Simulation summary

* TiNbO₄ [I-4m2]: GGA-PBE net spin moment 0.11 Bohr magnetons per atom